First-principles data

HSE06 predicts that cubic AlCo₄LiO₈ [F-43m, No. 216] has a net spin moment of 0.00 Bohr magnetons per atom.
r2SCAN gives Cs2SiTe3 [C2/m] a net spin moment of 0.00 Bohr magnetons per atom.
HSE06 predicts that monoclinic Be₄La₃Mg₂N₁₂P₃ [C2, No. 5] has a net spin moment of 0.00 Bohr magnetons per atom.
r2SCAN gives hexagonal Ge₂S₆Ta₉ [P-62m, No. 189] a net spin moment of 0.00 Bohr magnetons per atom.
r2SCAN+rVV10 predicts that tetragonal ordered Hg₀.₅Zn₀.₅Sn₀.₅Ge₀.₅P₂ [I-4, No. 82] has a net spin moment of 0.00 Bohr magnetons per atom.
r2SCAN gives LiMgZn2GaO5 [P21] a net spin moment of 0.00 Bohr magnetons per atom.
r2SCAN predicts that cubic Co₄MgZr [F-43m, No. 216] has a net spin moment of 0.88 Bohr magnetons per atom.
r2SCAN predicts that rhombohedral HfP₄Si₂ [R3m, No. 160] has a net spin moment of 0.00 Bohr magnetons per atom.
r2SCAN gives orthorhombic Cl₄GdLa₃O₄ [Pmm2, No. 25] (remark: the magnetic order is undecided) a net spin moment of 0.00 Bohr magnetons per atom.
r2SCAN gives orthorhombic CdIn₂N₄Si [Pmn2₁, No. 31] a net spin moment of 0.00 Bohr magnetons per atom.
r2SCAN+rVV10 predicts that LiMg2InO4 [I4/mmm] has a net spin moment of 0.00 Bohr magnetons per atom.
r2SCAN+U predicts that alpha-diiron trioxide [R-3c, No. 167] has a net spin moment of 0.00 Bohr magnetons per atom. Experiment gives it a saturation moment per atom of 0.002 μB (α (hematite), in a saturating field, along perpendicular to [111], weak ferromagnetic moment of canted antiferromagnet).
r2SCAN predicts that trigonal As₂CaO₆ [P-31m, No. 162] has a net spin moment of 0.00 Bohr magnetons per atom.
r2SCAN+rVV10 gives monoclinic LiO₂₁RbSi₁₀ [P2/c, No. 13] a net spin moment of 0.00 Bohr magnetons per atom.
r2SCAN+rVV10 gives cubic ordered RhIn₀.₅Ga₀.₅ [Fm-3m, No. 225] a net spin moment of 0.00 Bohr magnetons per atom.
HSE06+D3 predicts that orthorhombic F₅Mo₂NaO₄ [Ama2, No. 40] has a net spin moment of 0.00 Bohr magnetons per atom.